Simulation summary

lithium-intercalated graphite (LiC₆), (10-10) surface plane, 14.9 Å film by LDA (remark: doubtful: it includes the strain energy of another functional's geometry) -> specific surface energy 4.24 J/m²